Simulation summary

| formula | symmetry | functional | cohesive energy with spin-orbit coupling [eV/atom] |
|---|---|---|---|
| RbIrF6 | P-1 | r2SCAN | 3.73 |
| RbLiOsO4 | I-4 | r2SCAN | 4.57 |
| monoclinic Na₃Mn₂TaS₆ | C2/m, monoclinic | r2SCAN | 4.16 |
| orthorhombic C₄H₁₂Cl₄N₂Pt | Cmce, orthorhombic | r2SCAN+rVV10 | 3.86 |
| KNa2IrCl6 | R3 | r2SCAN+rVV10 | 3.35 |
| orthorhombic Rb₂HfS₃ | Cmcm, orthorhombic | r2SCAN+rVV10 | 4.59 |
| orthorhombic Li₂CaTa₂O₇ | Pnma, orthorhombic | r2SCAN | 6.39 |
| OsHCl6 | P-1 | r2SCAN+rVV10 | 2.93 |
| CuTa2O6 | P-1 | r2SCAN | 6.51 |
| Mg2TiTa2N6 | C2/m | r2SCAN | 6.02 |
| monoclinic Y₂HfO₅ | P2₁/c, monoclinic | r2SCAN | 7.32 |
| orthorhombic CuMgPtO₄ | Imma, orthorhombic | r2SCAN | 4.50 |
| cubic Ca₆HfO₈ | Fm3̄m, cubic | r2SCAN | 6.10 |
| tetragonal Ir₄Si₅ | P4̄c2, tetragonal | r2SCAN | 6.08 |
| rhombohedral K₂Ta₄O₁₁ | R3̄c, rhombohedral | r2SCAN | 6.72 |
| trigonal CaHfCl₆ | P3̄1c, trigonal | r2SCAN+rVV10 | 4.44 |